DFT results

Sn2Ca3Se5 (R-3m) was studied in r²SCAN+rVV10, where its volume equals 26.5 Å3/atom. Within an independent-particle absorption spectrum (r²SCAN+D4, shifted to HSE06's gap), WOCl4 (P4) (remark: by direct transitions alone, 0.17 eV above the indirect gap) is found to have a photon energy at α = 1 × 10⁴ cm⁻¹ of 2.96 eV. ScPS4 (P-1) was studied in r²SCAN+rVV10, where its computed band gap equals 1.99 eV. Within r²SCAN+rVV10, SbOCl (Pnma) is found to have a heat of formation of -1.31 eV per atom. Measurements on SbOCl (P21/c) find a formation enthalpy of -91 kcal/mol (298 K).